{"formula": "CuNi", "sg": "Pm-3m", "case": "under 12 GPa pressure", "xc": "PW91", "mean Fermi velocity [10⁵ m/s]": 2.169, "largest spin moment on one atom [μB]": 0.000}